Simulation summary

In the lab, Fe (cubic) shows a density of 7.9 g/cm³. Within DFT-PBE, iron (I4/mmm, No. 139) is found to have a unit cell dimension a of 2.419 angstrom, a c of 3.680 angstrom, a ρ of 8.615 g/cm³ and a mean NN distance of 2.419 angstrom.
A two-dimensional (2D) nanosheet of manganese(II) bromide (strained +1% along both in-plane axes) was studied in DFT-PBE, where its mean NN distance equals 2.713 angstrom, its z_max − z_min of the atomic positions equals 2.984 angstrom, its shortest Br–neighbor distance in the first coordination shell equals 2.713 angstrom and its distance from bromine to the furthest atom in its first coordination sphere equals 2.713 angstrom.
Within DFT-PBEsol, HfZrN2 (P4/nmm) is found to have an atomic volume of 11.6 Å^3/atom.
Within DFT-r2SCAN, AgCu3Ni2Sn2 (Pmm2, No. 25) (+1.5% strain along the [100] axis, no transverse cell relaxation) is found to have a mean NN distance of 2.641 angstrom, a shortest Ag–neighbor distance in the first coordination shell of 2.734 angstrom and a distance from silver to the furthest atom in its first coordination sphere of 2.863 angstrom.
HfNbSi2C4 (P3m1, No. 156) (+1.5% strain applied along the [0001] axis) was studied in optB88-vdW, where its mean density of states in a window of roughly ±0.4 eV centred on EF equals 0.277 states/eV per atom, its strain energy equals 2.342 meV atom⁻¹ and its axial stress under uniaxial loading (tensile positive) equals 3.841 GPa.
Within PET-MAD-S 1.6 (machine-learned potential), SnSi2 (Cm, No. 8) is found to have a bulk elastic modulus of 66 GPa.
Within DFT-PBEsol, ordered In0.25Ga0.25Al0.5P (Pm, No. 6) (-0.75% strain applied along the [010] axis) is found to have a mh* (harmonic average over directions) of 0.359 mₑ, a strain energy of 0.461 meV atom⁻¹ and an axial stress under uniaxial loading (tensile positive) of -0.882 GPa.
Within DFT-r2SCAN, SnMoTe4 (P2/m) (remark: doubtful: it includes the strain energy of another functional's geometry) is found to have an E_f of -0.10 eV per atom.
Ba5Co2SbO10 (P1, No. 1) was studied in PBE+U, where its unit cell dimension a equals 5.650 angstrom, its b-axis length equals 5.650 angstrom and its c equals 10.47 angstrom.
Within DFT-PBE, Ba2TiNbO6 (P4/mmm, No. 123) (+2% strain applied along the [100] axis) is found to have an atomic volume of 13.8 Å^3/atom.
Within DFT-r2SCAN, TiNbRu2 (Fm-3m, No. 225) is found to have a Voigt-Reuss-Hill Poisson ratio ν_VRH of 0.352, a vL (polycrystal) of 6.073 km s⁻¹, a shear sound speed (polycrystalline) of 2.899 km s⁻¹ and a θD^el of 392.4 K.
Within PET-OMat-S (machine-learned potential), monoclinic InGaO3 (C2/m, No. 12) (+1.6% equibiaxial strain in (001)) is found to have a strain energy of 5.121 meV atom⁻¹ and a mean in-plane normal stress in the tension-positive convention of 3.931 GPa.
InAgSi2O6 (I-42m) (at 12 GPa) was studied in PW91, where its calculated band gap equals 0.26 eV.
Within DFT-PBE, TiTa3Ru4 (Cmmm, No. 65) is found to have an atomic volume of 15.6 Å^3/atom.
Within PBE+D3(BJ), MgSn3O4 (P4mm) is found to have a ρ of 5.342 g/cm³, a mean NN distance of 2.146 angstrom, a unit cell dimension a of 3.870 angstrom, a c of 9.224 angstrom and an average distance from the Mg site to its 4 nearest neighbors of 1.984 angstrom.
In experiments on unstrained HfTiO4 (Pbcn), the density is 7.21 g/cm³. Within DFT-r2SCAN, HfTiO4 (Pmc21) (+0.75% biaxial strain in the (100) plane) is found to have a unit cell dimension a of 3.848 angstrom, a b-axis length of 9.401 angstrom, a c of 6.180 angstrom, a ρ of 4.313 g/cm³, a mean NN distance of 1.897 angstrom and a shortest Hf–neighbor distance in the first coordination shell of 1.922 angstrom.